First-principles data

HSE gives a Cr atom occupying a Mg lattice site in MgO (q = +1, spin state 2S = 3) a distance from Cr to O (the 6 nearest O) of 2.02 Å and a stretching force constant between Cr and O (the 6 nearest O) of 3.8 eV/Å².

r²SCAN predicts that a Cr atom occupying an In lattice site in bixbyite In<sub>2</sub>O<sub>3</sub> in Ia-3, cubic (C2-symmetric In site, charge +1, 2 unpaired electrons) has a distance from Cr to O (the 3 nearest O) of 1.91 Å, a stretching force constant between Cr and O (the 3 nearest O) of 4.2 eV/Å², a distance from Cr to O (the 4th nearest O) of 1.92 Å, a stretching force constant between Cr and O (the 4th nearest O) of 4.0 eV/Å², a distance from Cr to O (the 5th to 6th nearest O) of 2.12 Å and a stretching force constant between Cr and O (the 5th to 6th nearest O) of 0.5 eV/Å².